| formula | space group | system | functional | remark | result |
|---|---|---|---|---|---|
| AgCuSn | I4/mmm | (001) facet, film 6.4 angstroms in thickness | DFT (r2SCAN) | doubtful: the k-mesh, or the interpolation on it, may be too coarse | density of electronic states g(E) within roughly 0.2 eV on either side of the Fermi level 0.222 states/eV per atom |
| Hf5AlN8 | I-4m2 | widely separated impurity pair | vdW-DF-C09 | doubtful: it includes the strain energy of another functional's geometry | pair association energy (negative favors association) -0.027 eV |